First-principles data

Compound; Space group; System; Method; Result
Ge4 Pb1 Se3 Te2; R3m; biaxially strained by +1.2% in the (0001) plane; DFT (r2SCAN); CBM effective mass 0.24 m_0
Mo1 S4 W1; -; freestanding sheet, -2% in-plane biaxial strain; Stillinger-Weber (force field); "strain energy 10.75 meV atom⁻¹; mean in-plane 2D stress (positive = tensile) -3.212 N/m"